Crystal	Symmetry	Case	Functional	Remark	Eigenvalue of the ¹³⁹La hyperfine interaction tensor with the smallest absolute value [MHz]	Lanthanum-139 principal hyperfine constant A_2 (second largest in magnitude) [MHz]	Principal ¹³⁹La hyperfine coupling of largest magnitude [MHz]
zircon-type ZrSiO4	-	interstitial hydrogen atom paired with lanthanum replacing zirconium (H_i–La_Zr), charge +1, spin 1/2, about C1 symmetry, nucleus: La with 8 O at 2.29 to 2.58 Å, part of the defect, 2.58 Å from the atom with the most spin	HSE06	this charge is never the stable one; the isotropic part lacks core polarization	-27.2	-28.9	33.4
monoclinic hafnium oxide	P21/c	interstitial lithium atom paired with lanthanum replacing hafnium (Li_i–La_Hf), charge +2, spin 1, about C1 symmetry, nucleus: La with 7 O at 2.29 to 2.44 Å, part of the defect, 2.38 Å from the atom with the most spin	HSE06	the isotropic part lacks core polarization	56.3	94.7	117
hexagonal lanthanum oxide	-	zirconium replacing lanthanum (Zr_La), charge 0, spin 1/2, about Cs symmetry, nucleus: La with 7 O at 2.34 to 2.77 Å, 6.4 Å from the atom with the most spin, mean of 2 alike	HSE06	hardly checked against measurements for such a metal; this charge is never the stable one; the isotropic part lacks core polarization	11.7	12.3	12.4
alpha-Al2O3	R-3c	La on Al's site next to Zr on Al's site, charge -1, spin 1, about C1 symmetry, nucleus: La with 8 O at 2.16 to 3.06 Å, part of the defect, 2.79 Å from the atom with the most spin	HSE06	hardly checked against measurements for such a metal; the orbital term is left out, and may be large; the isotropic part lacks core polarization	31.8	34.7	71.9